Calculated properties

- AlN, point defect K_{Al}, charge -2, atom: N with 3 Al at 1.79 to 1.80 Å and 1 K at 2.37 Å, 2.4 Å from the defect: PBEsol ΔSCF on r²SCAN geometries (remark: such values missed their lab check) core-level N 1s binding-energy shift (relative to the perfect crystal) -2.33 eV
- GaN, Zn_{Ga}-Vac_{N}, charge 0, atom: N with 3 Ga at 1.91 to 1.94 Å and 1 Zn at 1.97 Å, 2.0 Å from the defect: r²SCAN ΔSCF (remark: such values missed their lab check) core-level N 1s binding-energy shift (relative to the perfect crystal) -0.35 eV, initial-state part of the N 1s shift (relative to the perfect crystal) -0.30 eV, final-state (screening) part of the N 1s shift (relative to the perfect crystal) -0.05 eV
- α-cristobalite SiO2(101) with 4.9 single silanols per nm², N atom (in C4H13HfN2O; bonded to 2 C and Hf; one of 2 alike) of the adsorbed product of the step O-Hf(C5H5)(NMe2)2* + H2O → O-Hf(NMe2)2(OH)* + CpH (earlier: HfCp(NMe2)3 binds at O-H and loses NMe2 as HNMe2), coverage 0.61 per nm²: PBEsol ΔSCF on r²SCAN+rVV10 geometries (remark: not checked against measurements; the product may have lower forms) core-level N 1s binding-energy shift (relative to N bonded to 2 C and Hf in gaseous HfCp(NMe2)3, a mean over 3 such atoms) 0.69 eV
- Al2O3 film on the GaN(0001) substrate, N atom (bonded to 4 Ga at 1.90 to 1.95 Å; 3.2 Å from the defect's centre; 1.7 Å into the GaN from the interface at the Ga face (0001) of GaN) at an N vacancy with added O (charge +1; 1.5 Å into the GaN from the interface at the Ga face (0001) of GaN) in a stack: HSE06 ΔSCF (remark: atoms' shifts narrowly missed their lab check; one small model of the interface; the glass has partly ordered) core-level N 1s binding-energy shift (relative to the mean line inside the GaN without the defect) 0.45 eV